Calculated properties

Calculations on a Ga atom (bonded to 5 O; 2.87 Å from the defect) at an O vacancy holding one H (charge +1; as H on metal; the missing O was bonded to 3 Ga; nearest metals Ga at 1.9 Å, Ga at 2.3 Å, Ga at 2.7 Å, Ga at 2.9 Å and Ga at 2.9 Å) in amorphous In-Ga-O with In:Ga = 1:2 with HSE06 on r2SCAN geometries (remark: such values missed their lab check; a learned potential made the glass) yield a quadrupole interaction constant C_Q of the ⁷¹Ga nucleus of -10.4 MHz. With HSE06 on r2SCAN geometries, we obtain for a Ga atom (neighbours O at 1.85, 1.90 and 1.92 Å; H at 1.53 Å; nearest metal Zn at 2.90 Å; 1.53 Å from the defect) at an O vacancy holding two H (charge +2; as one H on metal and a hydroxyl; the missing O was bonded to 3 Ga; nearest metals Ga at 1.6 Å, Ga at 2.6 Å, Ga at 3.0 Å, Ga at 3.3 Å and Ga at 3.3 Å) in amorphous Ga-Zn-O with Ga:Zn = 5:1 (remark: such values missed their lab check; a learned potential made the glass) a quadrupole interaction constant C_Q of the ⁷¹Ga nucleus of -34.5 MHz and a quadrupolar asymmetry of 0.54. Calculations on a Ga atom (bonded to 5 O; 3.63 Å from the defect) at an O vacancy holding one H (charge -1; as H on metal; the missing O was bonded to 1 In and 2 Ga; nearest metals In at 1.8 Å, Ga at 1.8 Å, Ga at 2.4 Å, Ga at 3.2 Å and Ga at 3.3 Å) in amorphous InGaZnO_x (In/Ga/Zn molar ratio 1/4/1) with LAK on r2SCAN geometries (remark: such values missed their lab check; a learned potential made the glass; metals trap two of the electrons, and in HSE06 such forms are almost never as stable as charge +1) yield a quadrupole interaction constant C_Q of the ⁷¹Ga nucleus of -16.3 MHz. With HSE06 on r2SCAN geometries, we obtain for a Ga atom (bonded to 4 O at 1.83 to 1.86 Å) (the 3rd highest in coupling of 3 such) in amorphous In-Ga-O with In:Ga = 1:5 (pristine, quenched model 3) (remark: such values missed their lab check; a learned potential made the glass) a quadrupole interaction constant C_Q of the ⁷¹Ga nucleus of 8.3 MHz. Calculations on a Ga atom (bonded to 4 O; 3.59 Å from the defect) at interstitial H (charge -1; as H on metal; nearest metals Zn at 1.7 Å, Zn at 1.7 Å, Ga at 2.5 Å, Ga at 3.1 Å and Ga at 3.3 Å) in amorphous Ga-Zn-O with Ga:Zn = 2:1 with HSE06 on r2SCAN geometries (remark: such values missed their lab check; a learned potential made the glass; usually not the lowest form at this charge; includes a lasting rearrangement of the glass) yield a quadrupole interaction constant C_Q of the ⁷¹Ga nucleus of -6.9 MHz. With LAK on r2SCAN geometries, we obtain for a Ga atom (bonded to 4 O; 3.25 Å from the defect) at interstitial H (charge +1; as a hydroxyl; nearest metals Ga at 2.4 Å, Ga at 2.7 Å, Ga at 3.1 Å, Ga at 3.3 Å and Ga at 3.3 Å) in a-Ga2O3 (remark: such values missed their lab check; a learned potential made the glass) a quadrupole interaction constant C_Q of the ⁷¹Ga nucleus of 25.3 MHz. Calculations on a Ga atom (bonded to 4 O; 4.00 Å from the defect) at an O vacancy with one H 2.4 Å away (charge -1; as H on metal; the missing O was bonded to 1 Ga and 2 Zn; the metals nearest to the vacant site are Ga at 1.4 Å, Zn at 1.6 Å, Zn at 1.7 Å, Ga at 3.3 Å and Ga at 3.4 Å) in amorphous Ga-Zn-O with Ga:Zn = 1:1 with r²SCAN (remark: such values missed their lab check; a learned potential made the glass; metals trap two of the electrons) yield a quadrupole interaction constant C_Q of the ⁷¹Ga nucleus of -12.9 MHz and a quadrupolar asymmetry of 0.83.